First-principles data

According to AM05, Cs₃KAu₂Bi₂ in Pm has a formation energy referenced to the Cmcm phases of Cs₂AuBi and K₂AuBi of 6.810 meV/atom.